Calculated properties

SrCaCr(PO4)2 (space group P-1) / r2SCAN+U / Λ50 (r2SCAN+U phonon BTE, 300 K): 12.3 nm / four-phonon contribution to the total scattering rate of heat-carrying phonons at 300 K (BTE, r2SCAN+U): 13.4 %
Cu3O2(BO3) (space group P21/c) / r2SCAN+U / Λ50 (r2SCAN+U phonon BTE, 300 K): 20.8 nm / four-phonon contribution to the total scattering rate of heat-carrying phonons at 300 K (BTE, r2SCAN+U): 11.1 %
NiPtO3 (space group Pna21) / r2SCAN+U / Λ50 (r2SCAN+U phonon BTE, 300 K): 116.5 nm / four-phonon contribution to the total scattering rate of heat-carrying phonons at 300 K (BTE, r2SCAN+U): 2.3 %
Mg2FeGaAl2O8 (space group C2221) / r2SCAN+U / Λ50 (r2SCAN+U phonon BTE, 300 K): 149.5 nm / four-phonon contribution to the total scattering rate of heat-carrying phonons at 300 K (BTE, r2SCAN+U): 1.9 %
WSi2O6 (space group C2/c) / r2SCAN+U / Λ50 (r2SCAN+U phonon BTE, 300 K): 16.3 nm / four-phonon contribution to the total scattering rate of heat-carrying phonons at 300 K (BTE, r2SCAN+U): 15.0 %
ErNiO3 perovskite (space group P21/c) / r2SCAN+U / Λ50 (r2SCAN+U phonon BTE, 300 K): 49.7 nm / four-phonon contribution to the total scattering rate of heat-carrying phonons at 300 K (BTE, r2SCAN+U): 5.0 %
MgVO2 (space group I41/amd) / r2SCAN+U / Λ50 (r2SCAN+U phonon BTE, 300 K): 68.8 nm / four-phonon contribution to the total scattering rate of heat-carrying phonons at 300 K (BTE, r2SCAN+U): 5.7 %
CuBe2CoO4 (space group I-4) / r2SCAN+U / Λ50 (r2SCAN+U phonon BTE, 300 K): 78.4 nm / four-phonon contribution to the total scattering rate of heat-carrying phonons at 300 K (BTE, r2SCAN+U): 8.6 %
La3Mo2O10 (space group P1) / r2SCAN+U / Λ50 (r2SCAN+U phonon BTE, 300 K): 18.6 nm / four-phonon contribution to the total scattering rate of heat-carrying phonons at 300 K (BTE, r2SCAN+U): 5.1 %
Y2Cu(SO4)2(TeO3)2 (space group P-1) / r2SCAN+U / Λ50 (r2SCAN+U phonon BTE, 300 K): 16.9 nm / four-phonon contribution to the total scattering rate of heat-carrying phonons at 300 K (BTE, r2SCAN+U): 16.2 %
SmBiV2W2O12 (space group Pc) / r2SCAN+U / Λ50 (r2SCAN+U phonon BTE, 300 K): 52.0 nm / four-phonon contribution to the total scattering rate of heat-carrying phonons at 300 K (BTE, r2SCAN+U): 6.7 %
GeVO4 (space group I41md) / r2SCAN+U / Λ50 (r2SCAN+U phonon BTE, 300 K): 48.5 nm / four-phonon contribution to the total scattering rate of heat-carrying phonons at 300 K (BTE, r2SCAN+U): 3.9 % / r2SCAN+U isotope effect P = κ_pure/κ_nat − 1 on the lattice thermal conductivity at 300 K: 1.3 %